Formula, Symmetry, Case, Functional, Substitution energy [eV]
monoclinic Ga7Au2Ca3, "C2/m, #12", "hafnium substitutional on calcium (16-fold site), 1 in 9", DFT-HSE06, 0.67